Simulation summary

We ran HSE06 on r²SCAN geometries on an O atom (bonded to 3 Ga at 1.86 to 2.13 Å) in amorphous In-Ga oxide (In:Ga = 1:5) (defect-free, quenched sample 3) (remark: such values missed their lab check; a learned potential made the glass) and found that its ¹⁷O quadrupole coupling C_Q (eQV_zz/h) is 5.89 MHz.